DFT results

We ran r²SCAN+rVV10 on SF6(12-31) in #164 and found that its surface energy is 0.12 J/m2.
We ran r2SCAN meta-GGA on MoB(0 0 1) in #141 and found that its surface energy is 2.90 J/m2.
We ran r2SCAN meta-GGA on LiCaAlN2(1 0 1) in #2 and found that its surface energy is 1.43 J/m2.
We ran r²SCAN+rVV10 on Rb6PtTe2(0 3 1) in #71 and found that its surface energy is 0.20 J/m2.
We ran r2SCAN meta-GGA on NaAg2Y3F12(11-20) in #143 and found that its surface energy is 0.67 J/m2.
We ran r2SCAN meta-GGA on Sc4Hf3ZrFe16(0 2 1) in #35 and found that its surface energy is 2.52 J/m2.
We ran r2SCAN meta-GGA on C49 TiSi2(1 1 1) in #63 and found that its surface energy is 1.68 J/m2.
When Ag13Zn2(0 1 1) in #2 is calculated with r2SCAN meta-GGA, the surface energy is 0.97 J/m2.
We ran r2SCAN meta-GGA on MnCr2O6(1 0 1) in #136 and found that its surface energy is 1.06 J/m2.
When Cs6Pb5InBr18(2 1 0) in #2 is calculated with r2SCAN meta-GGA, the surface energy is 0.14 J/m2.
When Mg15AlSi15BAs24P8(-1 2 2) in #1 is calculated with r2SCAN meta-GGA, the surface energy is 0.75 J/m2.
When Sc7WN9(2-1-12) in #149 is calculated with r2SCAN meta-GGA, the surface energy is 1.17 J/m2.